Computed values

RbCeZnSe₃ (Cmcm, no. 63) by r2SCAN+rVV10 -> mean electron mass 12.00 m_e
Tl2SrSiO4 (Pmn21) by r2SCAN+rVV10 -> electron mass within layers 0.40 m_e, electron density of states mass 0.65 m_e, effective density of conduction states at 300 K 1.3e+19 per cm³, distance to the next conduction band 1.37 eV, hole mass 0.70 m_e, hole mass within layers 0.53 m_e
Ba₄Pt₃Cu (Pmm2, no. 25) by r²SCAN -> wavelength (dip in reflectance) 660 nm, reflectance (dip in reflectance) 38 %
La₃NiAl₃Ge₂ (P6̄2m, no. 189) by r²SCAN -> elastic constant (C11) 91.6 GPa, elastic constant (C12) 58.8 GPa, elastic constant (C13) 58.1 GPa, elastic constant (C33) 147 GPa, elastic constant (C44) 72.9 GPa
Rb2SrNpO4 (P2/m) by r2SCAN+U -> site moments (Np) 2.59 μB
Ba₂In₄GaGe₃ (P4̄m2, no. 115) by r²SCAN -> reflectance (450 nm) 58 %, reflectance (550 nm) 59 %, reflectance (633 nm) 56 %, reflectance (650 nm) 56 %
Pt8InAl2 (C2/m) by r²SCAN -> width of hyperbolic range 0.00 eV, mean interband ε2 from 800 to 2500 nm 46
Rb₂MoSe₃ (C2/m, no. 12) by r2SCAN+rVV10 -> electrons per atom (filled shells, Rb 4p) 6.0, band centre from the valence band top (filled shells, Rb 4p) -11.80 eV, electrons per atom (filled shells, Mo 4d) 5.1, band centre from the valence band top (filled shells, Mo 4d) -3.32 eV, electrons per atom (filled shells, Se 4p) 4.7, band centre from the valence band top (filled shells, Se 4p) -3.12 eV
Ba₄Pt₂In₃ (C2/m, no. 12) by r²SCAN -> electrons per atom (filled shells, In 5p) 2.6, band centre from the Fermi level (filled shells, In 5p) -2.05 eV
La₃Ga₃Al₈ (Immm, no. 71) by r²SCAN -> resistivity times mean free path along worst axis 26.0 ×10⁻¹⁶ Ω m²
CsMnFeCl₆ (P312, no. 149) by r2SCAN+U+rVV10 -> effective density of valence states at 300 K 7.9e+20 per cm³, distance to the next valence band of its spin 0.00 eV, distance to the valence top of the other spin 0.89 eV
SrAg₂P₂ (I4/mmm, no. 139) by r²SCAN -> mean Bader charge (Sr) 1.46 e, mean Bader charge (Ag) 0.04 e, mean Bader charge (P) -0.77 e
Cr2TiO4 (I41/amd) by r2SCAN+U -> field gradient Vzz (Cr) 2.89 ×10²¹ V/m², field gradient's asymmetry (Cr) 0.17, quadrupole coupling size (Cr) 10.5 MHz, highest NQR line (Cr) 5.27 MHz, field gradient Vzz (Ti) -0.74 ×10²¹ V/m², field gradient's asymmetry (Ti) 0.43
La₂Ir₄AgGe₃ (P4̄m2, no. 115) by r²SCAN -> energy of formation -0.69 eV/atom
La₂WCrC₃ (Cm, no. 8) by r²SCAN -> mean Bader charge (La) 1.42 e, mean Bader charge (W) 1.14 e, mean Bader charge (Cr) 1.06 e, mean Bader charge (C) -1.68 e
Dy2CdGe2 (P4/mbm) by r²SCAN -> interband ε2 (3 eV) 21, interband ε2 (5 eV) 8.1
CrVO₅ (Pnma, no. 62) by r2SCAN+U shifted to the HSE06 gap -> computed onset above band gap 0.05 eV, onset of direct absorption at 10 per μm 2.57 eV, direct absorption at 589 nm 0.00 per μm, efficiency of an ideal solar cell 0.5 μm thick by direct absorption 14.7 %
La₂CuRuO₆ (C2/m, no. 12) by r²SCAN -> site moments (Cu) 0.51 μB, site moments (Ru) 1.29 μB
SrRuTaO₆ (P312, no. 149) by r²SCAN -> bulk modulus 104 GPa
Ni₂SbSe₃ (R3̄m, no. 166) by r2SCAN+rVV10 -> states at the Fermi level per eV per atom of its element (Ni 3d) 0.44, states at the Fermi level per eV per atom of its element (Sb 5s) 0.020, states at the Fermi level per eV per atom of its element (Sb 5p) 0.63, states at the Fermi level per eV per atom of its element (Se 4p) 0.35
HfCoPtIn (F4̄3m, no. 216) by r²SCAN -> states at Fermi level with spin-orbit coupling 0.25 per eV per atom
ScMg₂Cu₉ (R3̄m, no. 166) by r²SCAN -> width of hyperbolic range 0.00 eV, mean interband ε2 from 800 to 2500 nm 42
MnPd₆Zn (P4/mmm, no. 123) by r²SCAN (remark: metallic, and in good metals electrons carry most of the heat) -> bulk over shear modulus 3.32, longitudinal sound speed 4.66 km/s, transverse sound speed 2.16 km/s, mean sound speed 2.43 km/s, Debye temperature 296 K, minimum lattice thermal conductivity 0.83 W/(m K)
Na₂LiVS₄ (Pmn2₁, no. 31) by r2SCAN shifted to the HSE06 gap -> computed onset above band gap 0.21 eV, onset of direct absorption at 10 per μm 2.67 eV, direct absorption at 589 nm 0.00 per μm, efficiency of an ideal solar cell 0.5 μm thick by direct absorption 13.5 %